When Ge3In2Te6 [#166] is calculated with rev-vdW-DF2, the cell volume per atom is 28.9 Å³/atom.